First-principles data

[rev-vdW-DF2] adlayer of Cp on Ru(10-15), slab area 1.69 × 10⁻¹⁴ cm² per cell (remark: not checked against measurements): E_form per adsorbate (mean, 4.1 nm⁻², reference states CH4(g), H2(g)) = 4.40 eV
[optB88-vdW//rev-vdW-DF2] atomic Mo adlayer on Si-terminated hexagonal MoSi2(10-11), slab area 1.07 × 10⁻¹⁴ cm² per cell (remark: not checked against measurements): mean energy of formation per adsorbate from Mo(s) at 0.9 per nm² = 1.04 eV
[RPBE//rev-vdW-DF2] Mo(111) bearing an acac adlayer, 1.55 nm² cell, acac: acetylacetonate (remark: not checked against measurements): average formation energy ΔE_form per adsorbed species at 0.6 adsorbates/nm², with gaseous CH4, H2O and H2 as references = 4.77 eV, average formation energy ΔE_form per adsorbed species at 1.9 adsorbates/nm², with gaseous CH4, H2O and H2 as references = 4.89 eV, average formation energy ΔE_form per adsorbed species at 2.6 adsorbates/nm², with gaseous CH4, H2O and H2 as references = 5.23 eV, average formation energy ΔE_form per adsorbed species at 3.2 adsorbates/nm², with gaseous CH4, H2O and H2 as references = 5.55 eV, average formation energy ΔE_form per adsorbed species at 3.9 adsorbates/nm², with gaseous CH4, H2O and H2 as references = 5.85 eV